## monoclinic ZrO2, La-H pair (La_Zr–H_i), charge -1, spin 1/2, about C1 symmetry, nucleus: O with 3 Zr at 2.13 to 2.21 Å and 1 La at 2.43 Å, 2.2 Å from the atom with the most spin
HSE06 results
remark: this charge is never the stable one
Fermi contact hyperfine coupling a_iso of ¹⁷O: -1.50 MHz
uniaxial hyperfine constant b of the oxygen-17 nucleus (A∥ = a + 2b): -3.74 MHz
¹⁷O nuclear quadrupole coupling e²Qq/h: 0.98 MHz
electric field gradient asymmetry parameter: 0.53
atomic spin population (Voronoi partitioning): 0.049 electrons
integrated p spin density inside the atomic PAW sphere: 0.009 electrons

## H interstitial near the HfO2–Si(001) interface, 0.6 Å into a-HfO2 from interface 2, where HfO2 meets the lower (001) face of Si, +1 charge: 1 O neighbour(s), -1 charge: 1 Si neighbour(s)
HSE06 results
remark: one site in one model; this method missed its lab check
isotropic 29Si hyperfine parameter at the most spin-polarized atom in charge state 0: -111.1 MHz

## non-crystalline Ga-Zn oxide of metal composition Ga:Zn = 1:2, Zn atom (bonded to 4 O at 1.85 to 2.08 Å), quenched, defect-free, sample ID 3
r2SCAN results
remark: such values missed their lab check; a learned potential made the glass; the sign means little, as η is near 1
C_Q(⁶⁷Zn): 26.5 MHz
quadrupolar asymmetry parameter ηQ: 0.90

## bare GaN(10-10), C atom (bonded to O and W; one of 5 alike) of intact adsorbed W(CO)6, coverage 1.01 per nm²
HSE06 ΔSCF on r²SCAN+rVV10 geometries results
remark: its lab check passed, but had no case like this; at best metastable, as a reacted form is lower; less sure, as electrons probably drifted into a level that the hole pulls down
C 1s binding energy (referenced to the vacuum level of the adsorbate-free surface, calibrated to one measured line): 292.37 eV

## SiH3CH3 adsorbate on a tetragonal MoSi2(112) slab with Si termination and a pre-existing Br adlayer of 6.5 atoms nm⁻², slab area 1.24 × 10⁻¹⁴ cm² per cell
rev-vdW-DF2 results
remark: the surface itself rearranges; the layer has a lower arrangement that the search missed
q_ads (Bader): -0.01 e
change in work function due to adsorption: -0.08 eV
highest harmonic wavenumber of the adsorbate: 3023 cm-1

## AlN, C-H pair (C_N–H_i), charge +4, C1 symmetry, atom: the defect's C, with 1 H, 2 N and 2 Al as neighbours
r2SCAN results
remark: the structure may be metastable in r2SCAN
Einstein wavenumber ν̃_E in the stiffest direction with the remaining atoms held fixed: 1105 cm-1
second-highest vibrational wavenumber from the single-atom partial Hessian (all other atoms frozen): 800 cm-1
lowest vibrational wavenumber from the single-atom partial Hessian (all other atoms frozen): 528 cm-1

## Mo3Al (space group Pm-3n), Bi dissolved, chemical potentials bounded by the elemental phases or spontaneous vacancy formation, competing compounds not considered
optB86b-vdW on r²SCAN geometries results
remark: the same calculation in r2SCAN missed its lab check; this route is in doubt
Q (V_Mo mechanism, equilibrium, Mo-rich, from the most stable site): 7.23 eV
activation energy for Mo-vacancy-mediated diffusion at equilibrium under Al-rich conditions, referenced to the most stable site: 5.72 eV

## aqueous cleavage of the Ti-N bond of Ti(OOH)(OH)2-NHTi(OH)3 (a cluster model of titanium nitride in peroxide) by OH⁻, hydrolysis reaction, 3 additional explicit waters, etchant concentration 1 mol/L
ωB97M-V/SMD//B3LYP-D4 results
remark: this method missed its lab check; the metal has fewer neighbors than in many solids, so may react far more easily than its film; the metal may hold too few waters; ωB97M-V's barriers on metals are below measured ones; forms with a further bridge, which can be much lower, were left out
Δ‡G at 25 °C (greatest increase from the reactants or any preceding local minimum): 23.9 kJ mol⁻¹
log10 of the pseudo-first-order Eyring rate constant per bond in s⁻¹ at 25 °C and 1 mol/L etchant: 8.6

## O-covered Mo(110) (0.50 ML, threefold sites, 2×1), surface O atom (bonded to 3 Mo, and to Hf of the adsorbate; 0.2 Å above the adsorbate-free surface's top heavy atom) beside intact adsorbed HfCp2Cl2, surface coverage 0.89 nm⁻²
RPBE ΔSCF on r²SCAN+rVV10 geometries results
remark: its lab check passed, but had no case like this
O 1s core-level binding energy (CLBE, Fermi-level reference, aligned to one measured peak): 530.74 eV

## initially bare bixbyite Y2O3(111), after adsorbing 9.3 HBr per nm², removal of one surface atom as H2O(g), 1.94 nm² cell
rev-vdW-DF2//r²SCAN+rVV10 results
remark: not checked against measurements; a rebuilt layer, which a real surface needn't reach; an upper bound
minimum removal energy over the sites sampled, any ligands coming from the surface: 0.64 eV

## clean diamond(001)-2×1, neutral P atom on C's site, 1.01 nm² cell
RPBE//r²SCAN+rVV10 results
remark: r2SCAN+rVV10 missed its lab check; a carrier lies partly on the slab's underside; a structure isn't fully relaxed; its electronic state is in doubt; the reference's carrier lies at the surface, so it depends on that one's depth
layer-9-to-layer-2 segregation energy, negative values favour segregation: -3.07 eV

## F/HfN(100) with 7.4 F atoms nm⁻² adsorbed on the originally clean surface, periodic surface cell, 0.81 nm² in area
RPBE//r²SCAN+rVV10 results
remark: r2SCAN+rVV10's magnetism here may be an artefact
vacuum level relative to the Fermi level: 5.84 eV
work-function difference, modified minus unmodified surface: 3.62 eV

## Cl-precovered Rh(111) (6.0 Cl per nm²) with adsorbed CH2CH2I, slab area 1.01 × 10⁻¹⁴ cm² per cell
rev-vdW-DF2 results
remark: this method missed its lab check on clean surfaces
ΔE_form with CH4, HI and H2 gases as the energy reference: 1.15 eV

## theta-Al2O3 (space group C2/m), N on O's site, on the O site with 3 Al neighbours at a mean 1.83 Å, net spin 1 μB at charge +2 and 0 μB at charge +1, in a metastable form at charge +1
DD-r²SCAN results
remark: such values missed their lab check
Eem^vert (e⁻ capture, initial q = +2): 3.88 eV
vertical defect-to-conduction-band transition energy, initial charge +1: 7.95 eV
photon energy of vertical emission on hole capture at charge +1, if radiative: 0.70 eV
vertical valence-band-to-defect transition energy, initial charge +2: 4.77 eV

## EtCp adsorbed on Ir(100)
rev-vdW-DF2 results
q_ads (Bader): -0.11 e
Δφ on adsorption at 1.19 nm² per adsorbate: -1.06 eV
highest harmonic wavenumber of the adsorbate: 3095 cm-1

## Si-CH3-capped amorphous SiO2 with 4.1 groups per nm², one impact of a neutral 25 eV H atom, impinging along the normal, lateral distances 0.98 Å to H raised 1.2 Å above the top and 1.54 Å to H raised 1.4 Å above the top, 0 K slab, depths referenced to the host's top atom (positive below, negative above)
r²SCAN molecular dynamics results
remark: one trajectory, not a mean; a learned potential made the glass
projectile–nearest-atom separation at 0.1 fs: 2.85 Å
projectile–nearest-atom separation at 1 fs: 2.27 Å
projectile–nearest-atom separation at 2 fs: 1.72 Å
projectile–nearest-atom separation at 2.9 fs: 1.26 Å
projectile–nearest-atom separation at 3.8 fs: 1.00 Å
projectile–nearest-atom separation at 4.7 fs: 1.10 Å